Relaxed structures from a DFT study of O on As's site at the Al core of the 30° Shockley partial in AlAs (F-43m)

They can include metastable forms and reference structures, such as a clean host or a free molecule. Learned potentials proposed many of the starting structures, and made any amorphous part.

The defect in the dipole's cell (Al288As287O, charge +1), relaxed in r2SCAN:
576
Lattice="21.4726 -19.6914 0.9582 20.3661 19.6914 -0.876 0 0 16.0645" pbc="T T T"
As 12.51 9.416 -0.381
Al 14.841 10.242 -0.273
Al 28.771 10.236 -0.31
As 14.862 12.723 -0.256
As 17.219 6.143 -0.208
As 24.192 6.132 -0.172
Al 26.503 6.948 -0.224
Al 19.546 6.952 -0.173
As 19.514 9.411 -0.191
As 26.467 9.404 -0.231
Al 21.836 10.223 -0.183
Al 17.202 13.527 -0.176
Al 24.147 13.497 -0.177
As 21.955 2.858 -0.09
Al 17.291 3.687 -0.138
Al 24.265 3.676 -0.113
As 21.831 12.682 -0.15
As 17.244 15.993 -0.098
As 24.164 15.956 -0.101
Al 19.588 16.818 -0.059
Al 15.243 0.417 0.04
Al 22.087 0.402 0.032
As 12.995 -0.458 0.128
Al 26.917 -2.856 0.227
Al 13.016 -2.921 0.282
As 29.336 -6.961 0.382
As 31.683 -3.619 0.382
Al 10.743 -6.303 0.468
Al 31.66 -6.101 0.478
As 10.777 -3.892 0.472
As 8.401 -7.014 0.595
Al 6.098 -2.904 0.711
Al 34 -2.769 0.8
As 6.139 -0.43 0.85
As 41.204 -0.407 1.036
As 34.185 -0.315 1.032
Al 3.899 0.443 0.956
Al 38.891 0.433 1.086
As 4.229 2.885 1.209
Al 6.59 3.683 1.274
As 6.649 6.144 1.373
Al 34.537 3.771 1.472
As 34.585 6.217 1.515
As 32.236 3.028 1.648
Al 8.995 6.929 1.552
Al 11.341 10.257 1.605
As 11.439 2.819 1.664
As 13.707 6.139 1.705
Al 29.959 7.007 1.665
As 16.015 9.428 1.748
As 29.941 9.453 1.68
As 9.59 -0.612 1.76
Al 13.765 3.678 1.783
Al 27.735 3.676 1.833
As 20.712 6.135 1.843
As 27.67 6.137 1.774
Al 23.031 6.947 1.837
Al 16.037 6.961 1.781
As 22.994 9.405 1.823
Al 18.346 10.238 1.809
Al 25.31 10.217 1.786
As 18.352 12.702 1.838
As 25.296 12.675 1.815
As 30.089 -0.437 1.948
As 18.466 2.863 1.892
As 25.433 2.856 1.898
Al 20.786 3.677 1.907
Al 20.679 13.516 1.863
As 20.719 15.978 1.944
Al 23.043 16.806 1.929
As 23.284 -0.418 2.039
Al 25.596 0.402 2.005
As 16.316 -0.411 2.102
Al 11.784 0.404 2.055
Al 18.623 0.411 2.057
As 18.741 -16.806 2.201
Al 21.064 -15.983 2.166
As 21.138 -13.524 2.247
As 21.088 -3.686 2.18
Al 16.443 -2.867 2.211
Al 23.405 -2.872 2.184
Al 16.527 -12.675 2.311
Al 23.462 -12.707 2.255
As 16.532 -10.222 2.335
As 23.489 -10.246 2.283
Al 18.847 -9.412 2.287
Al 25.815 -9.434 2.325
As 18.826 -6.956 2.269
As 25.81 -6.973 2.296
Al 21.143 -6.143 2.251
As 14.143 -3.7 2.309
As 28.098 -3.696 2.273
Al 30.414 -2.838 2.318
Al 32.226 0.665 2.273
Al 14.182 -6.158 2.354
Al 28.135 -6.153 2.367
Al 9.56 -3.014 2.398
As 30.492 -10.283 2.466
Al 11.892 -9.437 2.475
As 11.88 -6.992 2.502
As 32.834 -6.953 2.509
Al 7.24 -6.208 2.616
Al 35.166 -6.138 2.704
As 7.249 -3.756 2.671
Al 7.485 0.412 2.739
As 35.219 -3.668 2.768
Al 37.575 -2.866 2.887
As 2.804 -0.42 2.963
Al 0.508 0.424 3.013
As 37.78 -0.415 3.092
Al 35.481 0.402 3.124
As 7.811 2.821 3.268
As 35.655 2.868 3.434
Al 33.435 7.003 3.549
Al 10.183 3.587 3.605
As 10.178 6.071 3.589
As 12.51 9.412 3.634
Al 31.144 3.829 3.69
As 31.107 6.259 3.672
Al 12.508 6.934 3.691
Al 14.84 10.239 3.747
Al 28.784 10.239 3.707
As 14.948 2.857 3.83
As 28.894 2.858 3.836
As 17.214 6.136 3.803
As 24.201 6.132 3.842
Al 19.54 6.953 3.842
Al 26.512 6.952 3.789
As 19.511 9.416 3.821
As 26.475 9.41 3.783
Al 21.835 10.23 3.831
As 14.858 12.71 3.761
Al 24.157 13.511 3.837
As 21.962 2.858 3.924
Al 17.282 3.676 3.88
Al 24.271 3.673 3.903
As 21.836 12.694 3.862
Al 17.192 13.52 3.85
As 17.238 15.982 3.94
As 24.201 15.978 3.911
Al 22.122 0.404 4.043
Al 29.001 0.384 3.991
Al 19.572 16.809 3.968
As 19.817 -0.414 4.058
As 26.704 -0.425 4.061
Al 15.092 0.409 4.077
As 22.204 -16.81 4.17
Al 17.591 -15.984 4.227
Al 24.539 -15.985 4.18
As 17.614 -3.69 4.214
As 24.578 -3.698 4.215
Al 19.922 -2.87 4.181
Al 26.897 -2.872 4.248
As 12.752 -0.425 4.191
As 17.665 -13.521 4.301
As 24.62 -13.525 4.266
Al 19.981 -12.701 4.264
Al 26.954 -12.713 4.329
As 20 -10.24 4.292
As 26.991 -10.248 4.346
Al 22.32 -9.425 4.287
As 15.357 -6.968 4.345
As 22.306 -6.966 4.267
Al 24.63 -6.155 4.29
Al 17.665 -6.146 4.28
Al 12.958 -2.88 4.302
As 13.071 -10.247 4.447
Al 15.376 -9.421 4.356
Al 29.325 -9.433 4.449
As 29.341 -6.956 4.395
As 31.705 -3.598 4.377
Al 10.688 -6.143 4.494
Al 31.666 -6.087 4.482
As 10.644 -3.653 4.503
As 8.395 -6.997 4.611
Al 6.161 -2.899 4.721
Al 34.076 -2.839 4.801
As 6.402 -0.431 4.816
Al 4.053 0.411 4.945
Al 32.302 0.659 4.872
As 41.187 -0.419 5.085
As 34.445 -0.437 5.223
Al 38.898 0.427 5.151
As 4.248 2.867 5.216
Al 6.601 3.67 5.272
As 6.655 6.135 5.377
Al 34.565 3.752 5.48
As 34.596 6.2 5.535
Al 8.997 6.926 5.561
Al 11.34 10.255 5.617
As 11.394 2.787 5.704
As 32.284 2.984 5.66
As 13.694 6.116 5.723
Al 29.961 7.004 5.706
As 29.942 9.45 5.706
Al 13.741 3.65 5.807
Al 27.728 3.683 5.833
As 27.668 6.142 5.794
Al 16.031 6.94 5.796
Al 23.032 6.944 5.848
As 16.018 9.404 5.759
As 22.991 9.402 5.835
Al 18.345 10.23 5.826
Al 25.307 10.211 5.8
As 25.29 12.667 5.832
As 18.472 2.864 5.904
As 25.428 2.855 5.92
Al 20.791 3.676 5.921
As 20.713 6.134 5.855
As 18.355 12.696 5.856
Al 20.681 13.515 5.878
Al 23.047 16.811 5.936
As 30.305 -0.36 5.983
Al 18.639 0.41 6.041
As 20.723 15.978 5.96
As 16.338 -0.418 6.056
As 23.264 -0.421 6.082
Al 25.568 0.401 6.064
As 18.727 -16.807 6.226
Al 21.049 -15.983 6.188
As 21.083 -3.689 6.205
Al 16.444 -2.874 6.21
Al 23.399 -2.876 6.205
As 21.132 -13.523 6.265
Al 16.533 -12.682 6.328
Al 23.455 -12.701 6.272
As 23.488 -10.24 6.298
Al 18.846 -9.416 6.307
Al 25.816 -9.428 6.342
As 18.823 -6.959 6.292
As 25.818 -6.964 6.312
Al 21.14 -6.146 6.27
As 14.144 -3.71 6.286
As 28.123 -3.674 6.282
Al 30.443 -2.795 6.303
Al 11.655 0.389 6.271
As 16.533 -10.228 6.357
As 11.883 -7.006 6.446
Al 14.186 -6.167 6.352
Al 28.146 -6.139 6.376
As 30.491 -10.287 6.478
Al 11.896 -9.453 6.454
As 32.831 -6.955 6.52
Al 7.233 -6.221 6.641
Al 9.531 -3.01 6.633
Al 35.168 -6.161 6.728
As 7.225 -3.773 6.72
As 35.219 -3.697 6.825
Al 37.569 -2.872 6.925
As 2.821 -0.412 6.928
Al 0.513 0.42 7.019
Al 7.353 0.436 6.955
As 37.774 -0.42 7.171
As 9.532 -0.603 7.252
Al 35.489 0.423 7.308
As 7.771 2.855 7.302
As 35.653 2.884 7.481
Al 10.16 3.602 7.634
As 10.168 6.08 7.606
Al 33.434 7.004 7.561
As 12.509 9.405 7.645
Al 31.146 3.724 7.696
As 31.13 6.182 7.687
Al 12.504 6.93 7.705
Al 28.771 10.231 7.724
As 14.969 2.859 7.842
As 17.218 6.142 7.821
Al 26.505 6.944 7.809
As 19.512 9.411 7.836
As 26.466 9.4 7.8
Al 14.85 10.205 7.759
Al 21.834 10.223 7.846
As 14.882 12.668 7.761
As 21.958 2.856 7.944
As 28.872 2.881 7.852
Al 17.29 3.686 7.892
Al 24.27 3.673 7.924
As 24.193 6.13 7.861
Al 19.544 6.951 7.855
As 21.829 12.683 7.877
Al 17.205 13.516 7.872
Al 24.145 13.497 7.852
As 24.162 15.956 7.926
Al 29.104 0.441 7.973
As 17.25 15.983 7.97
Al 19.589 16.814 7.991
As 19.781 -0.411 8.085
As 26.794 -0.411 8.067
Al 15.242 0.416 8.07
Al 22.096 0.401 8.075
As 22.205 -16.813 8.184
Al 24.542 -15.99 8.187
As 17.597 -3.685 8.233
As 24.59 -3.69 8.229
Al 19.909 -2.867 8.2
As 12.994 -0.459 8.158
Al 17.594 -15.987 8.262
As 17.668 -13.525 8.324
As 24.619 -13.529 8.274
Al 19.982 -12.702 8.284
Al 26.956 -12.726 8.339
As 20.003 -10.241 8.31
Al 22.323 -9.424 8.305
As 22.313 -6.964 8.283
Al 17.654 -6.143 8.297
Al 24.635 -6.149 8.304
Al 13.015 -2.922 8.312
Al 26.912 -2.864 8.254
As 26.989 -10.257 8.359
Al 15.365 -9.419 8.372
As 15.34 -6.962 8.364
As 29.335 -6.963 8.409
As 31.68 -3.611 8.385
As 13.052 -10.231 8.462
Al 29.322 -9.442 8.462
Al 10.741 -6.304 8.497
Al 31.66 -6.1 8.491
As 10.775 -3.892 8.501
As 8.4 -7.017 8.626
Al 6.096 -2.903 8.74
Al 34.021 -2.826 8.809
As 6.135 -0.43 8.879
Al 3.894 0.441 8.986
As 41.191 -0.412 9.128
Al 38.868 0.414 9.227
As 4.225 2.883 9.238
As 34.357 -0.433 9.344
Al 6.587 3.68 9.303
As 6.646 6.14 9.404
Al 34.547 3.749 9.522
As 34.591 6.198 9.552
Al 8.993 6.921 9.583
Al 11.338 10.235 9.631
As 11.438 2.817 9.695
As 32.263 2.963 9.711
As 13.706 6.134 9.736
Al 29.966 6.995 9.7
As 29.944 9.444 9.713
As 9.589 -0.612 9.785
Al 13.764 3.675 9.814
As 27.672 6.141 9.812
Al 16.039 6.949 9.817
As 16.02 9.411 9.788
Al 18.35 10.223 9.844
Al 25.308 10.217 9.815
As 25.296 12.674 9.844
As 18.464 2.864 9.923
As 25.439 2.857 9.939
Al 20.784 3.678 9.938
Al 27.739 3.681 9.879
As 20.71 6.135 9.873
Al 23.028 6.947 9.866
As 22.992 9.405 9.852
As 18.363 12.686 9.875
Al 20.688 13.507 9.898
As 30.207 -0.393 10.045
As 20.734 15.967 9.98
Al 23.055 16.802 9.963
As 16.313 -0.411 10.133
As 23.302 -0.415 10.087
Al 11.783 0.402 10.085
Al 18.619 0.411 10.088
Al 25.62 0.404 10.069
Al 21.056 -15.99 10.21
As 21.092 -3.685 10.215
Al 16.442 -2.867 10.242
Al 23.41 -2.87 10.22
As 18.732 -16.818 10.259
As 21.133 -13.529 10.283
Al 16.53 -12.683 10.344
Al 23.458 -12.71 10.288
As 23.487 -10.248 10.315
Al 18.847 -9.414 10.32
As 18.827 -6.957 10.302
As 25.81 -6.971 10.327
Al 21.144 -6.142 10.283
As 14.141 -3.7 10.34
As 28.099 -3.69 10.303
Al 30.408 -2.824 10.301
As 16.533 -10.229 10.367
Al 25.814 -9.435 10.355
Al 14.181 -6.159 10.383
Al 28.135 -6.153 10.387
Al 9.559 -3.013 10.427
Al 32.409 0.607 10.39
As 30.486 -10.292 10.496
Al 11.893 -9.441 10.494
As 11.879 -6.994 10.528
As 32.828 -6.975 10.53
Al 7.238 -6.207 10.645
Al 35.187 -6.245 10.719
As 7.249 -3.756 10.699
As 35.265 -3.769 10.749
Al 7.488 0.413 10.766
Al 37.596 -2.861 10.959
As 2.824 -0.425 11.003
Al 0.532 0.42 11.062
As 37.631 -0.4 11.25
As 7.812 2.821 11.297
As 35.645 2.905 11.526
Al 35.302 0.453 11.616
Al 10.184 3.585 11.637
As 10.178 6.069 11.621
Al 33.433 7.023 11.567
Al 31.161 3.809 11.73
As 31.119 6.242 11.708
Al 12.509 6.928 11.723
As 12.51 9.406 11.666
Al 28.781 10.244 11.732
As 17.213 6.134 11.841
Al 26.507 6.959 11.82
As 26.473 9.415 11.814
Al 14.845 10.217 11.789
As 14.867 12.69 11.807
As 14.946 2.857 11.863
As 28.906 2.865 11.883
Al 17.28 3.675 11.913
Al 24.267 3.679 11.934
As 24.197 6.136 11.873
Al 19.541 6.948 11.875
As 19.514 9.409 11.856
Al 21.838 10.225 11.864
As 21.844 12.687 11.896
Al 17.206 13.499 11.885
Al 24.163 13.508 11.869
As 24.211 15.973 11.943
As 21.958 2.86 11.955
As 17.264 15.961 11.978
Al 19.598 16.802 12.002
As 19.812 -0.413 12.088
As 26.782 -0.408 12.118
Al 15.088 0.409 12.109
Al 22.115 0.407 12.074
Al 29.102 0.401 12.081
As 22.214 -16.812 12.206
Al 24.545 -15.985 12.213
As 17.614 -3.688 12.246
As 24.593 -3.688 12.249
Al 19.922 -2.868 12.213
As 12.748 -0.425 12.222
Al 17.601 -15.984 12.286
As 17.664 -13.52 12.342
As 24.619 -13.526 12.299
Al 19.982 -12.699 12.299
As 20.002 -10.237 12.325
Al 22.323 -9.421 12.32
As 22.313 -6.96 12.3
Al 17.666 -6.143 12.311
Al 24.637 -6.147 12.323
Al 12.957 -2.88 12.333
Al 26.915 -2.86 12.288
Al 26.952 -12.718 12.362
As 26.984 -10.253 12.378
Al 15.377 -9.415 12.384
As 15.357 -6.963 12.375
As 29.312 -6.976 12.427
As 31.607 -3.659 12.408
As 13.068 -10.232 12.471
Al 29.318 -9.453 12.481
Al 31.638 -6.168 12.511
Al 10.687 -6.142 12.521
As 10.642 -3.651 12.532
As 8.394 -6.994 12.64
Al 33.991 -3.416 12.737
Al 6.169 -2.9 12.753
As 6.423 -0.433 12.848
Al 4.08 0.411 12.975
Al 32.729 0.656 13.031
As 41.202 -0.428 13.124
Al 38.916 0.415 13.193
As 4.259 2.868 13.246
Al 6.609 3.672 13.304
O 34.545 0.224 13.369
As 6.658 6.136 13.409
Al 34.565 3.872 13.529
As 34.592 6.292 13.573
Al 9 6.926 13.594
As 11.395 2.788 13.737
As 32.32 2.984 13.709
Al 29.954 7.018 13.725
As 29.939 9.461 13.73
Al 11.344 10.248 13.651
Al 13.741 3.651 13.841
As 13.694 6.117 13.758
As 27.664 6.151 13.823
Al 16.03 6.941 13.835
As 16.018 9.407 13.806
Al 25.308 10.213 13.833
As 18.469 2.864 13.937
As 25.424 2.861 13.947
Al 27.722 3.693 13.866
As 20.713 6.134 13.889
Al 23.031 6.946 13.881
As 22.993 9.403 13.869
Al 18.349 10.222 13.861
As 18.363 12.685 13.891
As 25.292 12.668 13.867
Al 20.69 13.507 13.911
As 30.529 -0.338 14.033
Al 20.788 3.678 13.953
As 20.739 15.968 13.993
Al 23.06 16.808 13.967
As 16.333 -0.417 14.087
As 23.262 -0.418 14.103
Al 18.634 0.411 14.071
Al 25.563 0.405 14.083
Al 21.066 -15.977 14.222
As 21.088 -3.684 14.236
Al 16.443 -2.872 14.242
Al 23.404 -2.871 14.237
As 18.751 -16.814 14.267
As 21.138 -13.517 14.298
Al 23.461 -12.695 14.306
As 23.492 -10.234 14.331
Al 18.853 -9.403 14.338
As 25.825 -6.955 14.346
As 18.828 -6.948 14.323
Al 21.145 -6.14 14.302
As 14.143 -3.707 14.318
As 28.143 -3.657 14.32
Al 11.656 0.389 14.306
Al 16.544 -12.652 14.361
As 16.539 -10.203 14.389
Al 25.821 -9.422 14.377
Al 14.186 -6.163 14.383
Al 28.153 -6.129 14.419
Al 30.466 -2.778 14.398
As 30.493 -10.286 14.512
Al 11.893 -9.443 14.482
As 11.882 -6.998 14.476
As 32.828 -6.956 14.558
Al 7.235 -6.219 14.673
Al 9.533 -3.01 14.667
Al 35.164 -6.151 14.752
As 7.228 -3.772 14.754
As 35.195 -3.621 14.836
Al 37.584 -2.842 14.918
As 2.853 -0.416 14.952
Al 0.555 0.423 15.032
Al 7.36 0.438 14.991
Al 35.338 0.541 15.019
As 37.635 -0.382 15.132
As 9.535 -0.604 15.291
As 7.775 2.857 15.336
As 35.657 2.943 15.488
As 10.171 6.085 15.64
Al 33.419 7.042 15.605
Al 10.163 3.606 15.668
Al 31.131 3.762 15.71
As 31.118 6.213 15.705
Al 12.506 6.938 15.739
Al 29.114 0.425 15.943
As 14.969 2.86 15.876
As 28.872 2.873 15.867
As 19.775 -0.411 16.112
As 26.789 -0.405 16.064
As 22.224 -16.81 16.212
Al 24.556 -15.985 16.218
Al 19.909 -2.866 16.23
Al 17.607 -15.961 16.279
As 24.625 -13.525 16.306
Al 19.988 -12.69 16.315
As 20.008 -10.232 16.341
Al 22.327 -9.418 16.338
As 22.316 -6.959 16.315
Al 17.655 -6.139 16.329
Al 24.639 -6.145 16.339
As 17.596 -3.681 16.264
As 24.596 -3.686 16.26
As 17.672 -13.503 16.353
Al 26.961 -12.723 16.371
As 26.992 -10.254 16.392
Al 15.366 -9.407 16.406
As 15.341 -6.952 16.396
As 13.046 -10.202 16.499
Al 29.325 -9.439 16.497
